According to TASK, near-interfacial H_i defect in an a-Al$_{2}$O$_{3}$/a-Si$_{3}$N$_{4}$ stack (z = 4.6 Å into a-Al$_{2}$O$_{3}$ (z = 0 at interface 1), nearest bonded atoms 1 O at q = +1 and 1 Al at q = -1) (remark: one site in one model; shallow levels aren't counted; its depth differs with its charge) has an energetically favored charge state with the Fermi level at the top of the valence band of amorphous Si$_{3}$N$_{4}$ of 1 e and a charge state of lowest formation energy at the conduction band minimum of amorphous Si$_{3}$N$_{4}$ of -1 e.

According to r2SCAN+rVV10, HfS$_{2}$ (P$\bar{3}$m1, No. 164) (1T, (0001)[1$\bar{1}$00] shear, other stresses relaxed) (remark: the indices depend on the axes' setting, which may be turned 180° about c from the usual one) has an elastic strain energy per atom at a shear strain of 10.5% of 4.8 meV atom⁻¹ and an elastic strain energy per atom at a shear strain of 14% of 6.6 meV atom⁻¹.

At the r2SCAN on HSE06 geometries level, substitutional rhenium on the silicon site (ReSi) in α-quartz SiO$_{2}$ (P3$_{2}$21, No. 154) (charge +1, spin 1, about C2 symmetry, nucleus: O with 2 Si at 1.60 to 1.62 Å, 4.14 Å from the atom with the most spin, mean of 2 alike) shows a ¹⁷O quadrupole coupling constant of -4.96 MHz and an atomic spin population (Voronoi partitioning) of 0.002 electrons.

At the B3LYP-D4/C-PCM with no outer waters level, [Cd(C$_{6}$H$_{4}$O$_{2}$)(OH)(H$_{2}$O)]⁻ in aqueous solution (roughly tetrahedral, singlet, ligand bound by 2 phenolic O; ligand, in any protonation state: catecholate) shows a highest vibrational wavenumber in the harmonic approximation of 3811 1/cm.

At the level of a collision-limit estimate on r2SCAN-D4//PBE0-D3(BJ) with Lindemann falloff, the gas-phase reaction Nb((CH3)3CN)(N(CH3)2)3 → Nb(CH3C(CH3)N)(N(CH3)2)3 + CH3 (remark: not checked against measurements) shows a log10 of the upper limit to the rate constant in s⁻¹ at 300 °C in 100 Pa of N$_{2}$ of -2.6.

According to LAK on r2SCAN geometries, an H atom (of a hydroxyl; nearest O at 0.972 and 2.48 Å; its O has Ga at 2.04 Å (which has 5 O), In at 2.22 Å (6 O), In at 2.41 Å (6 O)) at interstitial H (charge +1; as a hydroxyl; nearest metals Ga at 2.5 Å, In at 2.6 Å, In at 2.8 Å, In at 3.1 Å and In at 3.3 Å) in amorphous indium gallium zinc oxide with an atomic ratio of In:Ga:Zn = 3:2:1 (remark: such values missed their lab check, which had only other elements; a learned potential made the glass) has a quadrupolar coupling C_Q(²H) of 0.280 MHz and an electric field gradient asymmetry parameter of 0.05.

According to harmonic transition-state theory on r2SCAN+rVV10//rev-vdW-DF2, CH$_{3}$CH(CH$_{3}$)OH* → CH$_{3}$C(CH$_{3}$)OH* + H* on Rh(111) already carrying 9.9 × 10¹⁴ F adatoms/cm² (surface cell area 1.01 nm²) (remark: the same calculation in rev-vdW-DF2 missed its lab check on clean surfaces' barriers; the barrier may be too high, as the path starts above the reactants' lowest state; any barrier to entering the layer is left out; only an estimate, as no saddle converged; the slab's lower magnetic state isn't used; may be too fast, as any rise to the separated fragments isn't counted) has a log10 of the reactive uptake coefficient at 300 °C, excluding site blocking by the layer of 0.0.

At the r2SCAN meta-GGA level, an unsupported (010) film with a thickness of 3 nm, made of NiSi (Pnma, No. 62) (thickness: 18 atomic layers, top-side adsorbate: ordered N at 3.5 atoms/nm², temperature: 300 K, transport direction: [100], partitioning: atomic-sphere projection) shows a G$_{layer}$/G$_{total}$ (ballistic, layer 18 from the top, Ni/Si) of 7.6 %.

According to r2SCAN meta-GGA, a Zn atom (with a share of the trapped electrons; neighbours O at 1.95, 2.08 and 2.13 Å; nearest metal Ga at 2.40 Å; 1.39 Å from the defect) at an O vacancy (charge 0; the missing O was bonded to 2 Ga and 1 Zn; nearest metals Zn at 1.4 Å, Ga at 1.7 Å, Ga at 3.0 Å, Ga at 3.1 Å and Ga at 3.4 Å) in amorphous Ga-Zn oxide (Ga:Zn = 1:1) (remark: such values missed their lab check; a learned potential made the glass; the sign means little, as η is near 1) has a ⁶⁷Zn quadrupolar coupling constant C_Q of 20.2 MHz and an electric field gradient asymmetry parameter of 0.96.

At the r2SCAN ΔSCF level, the vacancy-zirconium pair (VN–ZrAl) in AlN (charge -2, atom: Zr with 4 N at 2.16 to 2.89 Å and 3 Al at 2.70 to 2.78 Å, part of the defect) (remark: such values missed their lab check, which had only other elements) shows a Zr 3d binding energy minus that of zirconium substituting for aluminum in charge state +1 of -4.15 eV, an initial-state contribution to the Zr 3d core-level shift relative to substitutional Zr on the Al site in charge state +1 of -3.38 eV and a final-state screening term in ΔE$_{B}$(Zr 3d) relative to Zr_Al(q = +1) of -0.77 eV.

At the RPBE//rev-vdW-DF2 level, the reaction Ru(C2H5)Cp(CO)2* → Ru(C2H4)Cp(CO)2* + H* on Ru(10-15) precovered with 1.8 (Cp) per nm² (surface cell area 1.69 nm²) (remark: the barrier may be far too high, as the path may not begin at the reactant's lowest pose) shows a reaction barrier measured from the adsorbed reactant of 1.35 eV and a TS energy vs. gas-phase reactant of 0.80 eV.

At the r2SCAN meta-GGA level, the vacancy-phosphorus pair (VSi–PSi) in 4H-SiC (4H polytype, charge -1, Cs symmetry, atom: the defect's P, with 4 C as neighbours) shows a largest eigenvalue of the on-site force-constant matrix (all other atoms held fixed) of 38.9 eV/Å², an on-site force constant along the intermediate principal axis (all other atoms fixed) of 29.0 eV/Å² and a smallest eigenvalue of the on-site force-constant matrix with all other atoms held fixed of 25.1 eV/Å².